Computed values

Task: estimate the rev-vdW-DF2 result for scission of surface-bound Ru(PF<sub>3</sub>)<sub>5</sub> into surface-bound Ru(PF<sub>3</sub>)<sub>4</sub> and PF<sub>3</sub> on Ru(0001) predosed with N to 3.8 atoms/nm² (1.59 nm² cell) (remark: the barrier may be too high, as the path starts above the reactants' lowest state; further bonds break past the saddle).
Answer: Ru–P distance in the transition state, breaking bond 3.05 angstrom, magnitude of the imaginary vibrational wavenumber at the saddle point, slab kept rigid 130 cm⁻¹, net Bader charge of the adsorbate at the transition state -0.31 e and ΔZPE‡ (forward) -0.08 eV